## adsorbed NH + adsorbed O → adsorbed OH + adsorbed N over Pt(111)
RPBE//rev-vdW-DF2 results
remark: not checked against measurements
reaction energy (each species adsorbed separately): 0.27 eV

## elementary step CH3CH(CH3)OH* → CH3CH(CH2)OH* + H* on EtCp-covered Ir(111) (1.9 EtCp nm⁻²), in-plane cell area 1.61 nm²
harmonic transition-state theory on RPBE//rev-vdW-DF2 results
remark: any barrier to entering the layer is left out; may be too fast, as any rise to the separated fragments isn't counted
log10 of the reaction probability per collision from the gas (300 °C, if the layer doesn't block it): -16.8

## clean (11-20) face of InN, reaction Al(CH3)3(g) → Al(CH3)2* + CH3* (dissociative adsorption; Al(CH3)2 goes to the N atom and CH3 to the In atom) at two bonded surface atoms (bare In and bare N), A = 1.40 nm² per surface cell
RPBE//r2SCAN+rVV10 results
remark: not checked against measurements
adsorption energy before reaction (negative if bound): -1.19 eV
reaction energy (from the separated reactants to the product): -1.17 eV

## cubic cadmium sulphide in No. 216, interstitial lithium atom (Li_i)
HSE06 results
distance from the Li atom to its nearest neighbour, S (charge +1): 2.46 Å

## rhenium at the Σ5 (210)[001] symmetric tilt grain boundary in bcc tungsten, A = 0.90 nm² per solute
RPBE results
remark: the same calculation in r2SCAN missed its lab check
segregation energy from a substitutional site in bulk W (negative if bound) (most stable site): -0.56 eV

## β-Si3N4(10-10) (clean starting surface, H(ads) surface density 3.0 nm⁻²), surface area of 1.32 nm² per cell
HSE06//r2SCAN+rVV10 results
remark: a rebuilt layer, which a real surface needn't reach
highest occupied level of the slab's upper half (relative to vacuum): -5.64 eV
lowest unoccupied level of the slab's upper half (relative to vacuum): -2.40 eV

## interstitial In near the interface of amorphous Al2O3 on amorphous InGa3Zn2O8, 1.7 Å into the amorphous InGa3Zn2O8 from interface 1, bonded to 5 O at charge +3, bonded to 3 O + 1 Zn at charge +1, Fermi level at the VBM of amorphous InGa3Zn2O8, against tetragonal In
HSE06 results
remark: one site in one model; includes a wider rearrangement of the stack; not converged with the cell's size; a hybrid's energy for a metal is a doubtful reference; not checked against measurements
formation energy (charge +3): -7.31 eV
formation energy (charge +1): -1.66 eV

## BiSbTe3 in No. 10, interstitial chromium atom (Cr_i), ordered phase of the alloy
HSE06 results
remark: a lower state may be missing; a further charge may be stable; this method missed its lab check
lowest stable charge: 0.00 e

## amorphous InGaZnO_x (In/Ga/Zn molar ratio 2/1/2), O atom (neighbours Ga at 1.88 Å (which has 4 O), Ga at 1.90 Å (4 O), Zn at 2.04 Å (4 O), In at 2.29 Å (5 O)), melt-quench model no. 5, without defects, 1 eV smearing, energy calibration from the experimental ZnO peak position
r2SCAN with half a core hole results
remark: such values missed their lab check; a learned potential made the glass
onset of the O K-edge absorption (where the cross-section reaches 0.25 Mb): 532.79 eV
centroid of the O K-edge absorption (over 528 to 548 eV): 539.25 eV
peak energy of the O K-edge absorption (1st of 2 peaks): 535.6 eV
peak energy of the O K-edge absorption (2nd of 2 peaks): 539.1 eV

## cassiterite (stannic oxide), molybdenum substituting for tin (Mo_Sn), charge 0, S = 1, approximately C2h symmetry
PBEsol on HSE06 geometries results
remark: not a gapped ground state in this method
net spin on all the Mo atoms: 1.29 electrons
net spin on all the O atoms: 0.49 electrons
net spin on all the Sn atoms: 0.21 electrons

## initially adsorbate-free p(2×2) asymmetric-dimer Si(100) slab with Cl added at an areal density of 10.2 nm⁻², one impact of a neutral 15 eV Ar atom, straight down the normal, aimed 1.55 Å off the Cl atom sitting 0.7 Å below the top and 1.81 Å off the Cl atom sitting 1.9 Å below the top, slab at 0 K, depth measured downward from the host's highest atom, negative above
r2SCAN molecular dynamics results
remark: the total energy wasn't well conserved; one trajectory, not a mean
kinetic energy of the projectile (at 43.7 fs): 7.50 eV
kinetic energy of the projectile (at 55.7 fs): 4.58 eV
kinetic energy of the projectile (at 138.7 fs): 0.54 eV
kinetic energy of the projectile (at 297.7 fs): 0.25 eV
kinetic energy of the projectile (at 423.7 fs): 0.49 eV
kinetic energy of the projectile (at 555.7 fs): 0.84 eV

## amorphous InGaZnO_x (In/Ga/Zn molar ratio 2/1/3), In atom (bonded to 6 O; 3.56 Å from the defect) at interstitial H (charge +1; as a hydroxyl; nearest metals Zn at 2.4 Å, In at 2.5 Å, Zn at 2.7 Å, In at 2.7 Å and Ga at 3.0 Å)
LAK on r2SCAN geometries results
remark: such values missed their lab check, which had only other elements; a learned potential made the glass; includes a lasting rearrangement of the glass
quadrupole coupling C_Q of ¹¹⁵In: 285 MHz

## ordered Hf0.5Zr0.5O2 in No. 4, gold substituting for hafnium (Au_Hf), ordered phase of the alloy
r2SCAN results
distance from the Au atom to its nearest neighbour, O (charge -2): 2.08 Å
displacement of the Au atom from the lattice site (charge -2): 0.28 Å
distance from the Au atom to its nearest neighbour, O (charge -3): 1.99 Å
displacement of the Au atom from the lattice site (charge -3): 1.10 Å

## an extra Ta atom in amorphous Mo2C, relaxed from the largest voids, mean over sites
RPBE on r2SCAN geometries results
remark: not checked against measurements; a learned potential made the glass
solution energy (against bulk Ta): 0.83 eV

## cyclo[CCHCHCHCHCH]* -> cyclo[CCCHCHCHCH]* + H* on Si-terminated Mo5Si3(110)
harmonic transition-state theory on rev-vdW-DF2 results
remark: this method missed its lab check on barriers
log10 of the forward rate constant in s⁻¹ (200 °C): 5.6
log10 of the forward rate constant in s⁻¹ (300 °C): 6.8
log10 of the forward rate constant in s⁻¹ (400 °C): 7.7
log10 of the backward rate constant in s⁻¹ (300 °C, per site at unit coverages): 1.8

## F/α-cristobalite SiO2(101) at a coverage of 4.9 nm⁻², etch step (*O)2SiF2 + Cl2(g) → (*O)SiClF2 + *OCl (Cl2 breaking the Si-O back bond; once the site has reacted with 1 HF), simulation cell of 1.63 nm²
RPBE//r2SCAN+rVV10 results
remark: r2SCAN+rVV10 missed its lab check on barriers; a higher saddle may lie on the way; a lower path may exist
activation barrier (from the adsorbed state): 2.51 eV
transition-state energy (relative to the separated reactants): 2.68 eV
reverse barrier: 1.05 eV
overall barrier (largest rise from any state to a later one): 2.68 eV